PBEsol run on rhombohedral Sb, neutral Cᵢ, 32-atom simulation cell finished: N(E) within ~0.4 eV of E_F = 0.350 states/eV per atom